rev-vdW-DF2 predicts that the CHCHCHC adsorbate on Ru(10-11) (remark: this method missed its lab check) has an energy of formation from CH4(g) and H2(g) of 2.57 eV.
optB88-vdW//rev-vdW-DF2 gives (CH3)3CN-precovered Mo(110) (2.9 (CH3)3CN per nm²) with adsorbed NH2NH (slab cell with a surface area of 1.75 nm²) (remark: the same calculation in rev-vdW-DF2 missed its lab check on clean surfaces) an energy of formation from NH3(g) and H2(g) of -0.04 eV.
HSE06 (relaxed in HSE06) gives a +2 charged peroxide defect (self-trapped holes) in melt-quenched amorphous InGaZnO4 (3 K/ps) (EF at the conduction band minimum, pristine-film reference, on atoms within a few Å of an O site with states at the VBM (original first shell: 1 Ga at 1.82 Å, 2 Zn at 1.89 and 1.90 Å)) (remark: a learned potential made the glass; not checked against measurements, and a related check on crystals missed; one site in one model) a formation energy at charge +2 of 3.48 eV.